Simulation summary

At the GGA-PBEsol level, the band of the O-H stretch of hydrogen-bonded OH bonded to Si (the lower in wavenumber of 2 such; one mode per cell) at the reacting site after the step O-SiMe3* + SiH(NMe2)3 → O-SiH(NMe2)2* + SiMe3(NMe2) (earlier: SiMe3(NMe2) binds at O-H and loses NMe2 as HNMe2) on hydroxylated α-cristobalite SiO2(101) (single silanols, 4.9 OH/nm²) (in-plane cell area of 1.6 nm²) (remark: such values missed their lab check in r2SCAN+rVV10; the product may have lower forms) shows a harmonic wavenumber of 2168 cm-1.

At the PBEsol ΔSCF on r²SCAN+rVV10 geometries level, a C atom (in C8H25N4Sn; bonded to 3 H and N; 1.8 Å above the adsorbate-free surface's top heavy atom; one of 2 alike) of reacted Sn(NMe2)4 (turned into C8H25N4Sn (with H from the slab, on Hf and N)) on aminated monoclinic HfO2(001) slab with 3.8 NH2 and 3.8 OH per nm², both in bridge sites (θ = 0.95 nm⁻²) (remark: its lab check passed, but had no case like this; the surface is metastable, as it has a lower form; other products may be lower) shows a core-level C 1s binding energy (from the vacuum level of the adsorbate-free surface, calibrated to one measured line) of 290.30 eV.